Computed values

Task: estimate the PBEsol result for a neutral chromium-on-silicon antisite defect in Nb$_{2}$Cr$_{3}$Si [R-3m] (supercell size: 24 atoms, reference: pure elements).
Answer: formation enthalpy 2.00 eV

Task: estimate the HSE06 result for K$_{2}$Mg$_{2}$Si$_{2}$O$_{7}$ [P-31m].
Answer: theoretical energy gap 7.03 eV

Q: What does SCAN give for Y substituting for In (11-fold site) in Pt2In3 [P-3m1] (1 in 18) (remark: doubtful: it includes the strain energy of another functional's geometry)?
A: The energy of substitution is -1.68 eV.

Task: estimate the r²SCAN result for a (100)-oriented PdAg$_{4}$Sn surface [C2/m] (d$_{slab}$ = 8.6 Å).
Answer: surface energy 0.91 J/m2

Task: estimate the HSE06 result for the (100) surface of PbSnSe2 [P4/nmm] (8.5 Å film).
Answer: EA 3.52 eV

Q: What does r²SCAN give for Sn substituting for In (next to 4 P) in In2Al5P4Sb3 [Cm] (25% Sn)?
A: The unit cell dimension a is 13.91 Å, the unit-cell parameter b is 4.164 Å, the c is 12.46 Å, the average of the 4 shortest interatomic distances from the doping site is 2.678 Å and the per-atom volume change ΔV/V$_{0}$ is 0.767 %.

Task: estimate the MACE-MPA-0 (machine-learned potential) result for a neutral vacant bismuth site in RbGaBiH [P3m1] (supercell size: 36 atoms, reference: pure elements).
Answer: formation enthalpy 1.90 eV

Task: estimate the rMS-RPBEl result for the neutral boron interstitial in Y$_{8}$Ge$_{3}$TeSe$_{4}$ [R-3m] (supercell size: 32 atoms, reference: pure elements) (remark: doubtful: it includes the strain energy of another functional's geometry).
Answer: formation enthalpy 2.22 eV

Task: estimate the GAM result for Pb$_{6}$Se$_{5}$Te [C2/m].
Answer: theoretical energy gap 0.56 eV

Task: estimate the HISS result for germanium on the titanium site in cubic Ti$_{2}$C (substituted fraction x = 1/32).
Answer: DOS near E$_{F}$ (about ±0.4 eV) 0.352 states/eV per atom

Q: What does r2SCAN+SOC give for the neutral platinum self-interstitial in Sr$_{4}$PtAg [P4/mmm] (supercell of 24 atoms)?
A: The DOS near E$_{F}$ (about ±0.4 eV) is 0.576 states/eV per atom.

Q: What does PBEsol give for a (001)-oriented Sr$_{2}$AlO$_{4}$ surface [I4/mmm] (d$_{slab}$ = 18.7 Å)?
A: The DOS near E$_{F}$ (about ±0.2 eV) is 1.073 states/eV per atom.